Simulation summary

With Meep, on r2SCAN with the gap of G0W0@r2SCAN, we obtain for SrTiN₂ (space group P4/nmm) (gap: G0W0, wavelength: 633, pitch: 285, height: 316) a metalens zone efficiency at 633 nm of 79 %.
Calculations on MgZn₃S₄ (space group P-43m) with Meep, on r2SCAN with the gap of HSE06 yield a metalens zone efficiency at 633 nm of 42.5 %.
Calculations on SrBi₂O₆ (space group P-31m) with Meep, on r2SCAN+rVV10 with the gap of HSE06 yield a metalens zone efficiency at 633 nm of 30.3 %.
With an index that was given by hand, we obtain for MgZrN₂ (space group I4₁/amd) (gap: HSE06, wavelength: 633, pitch: 285, height: 316) (remark: with an index that was given by hand) a metalens zone efficiency at 633 nm of 72 %, an optical constant n of the film at a wavelength of 633 nm of 2.75 and an extinction coefficient κ of the film at a wavelength of 633 nm of 0.00.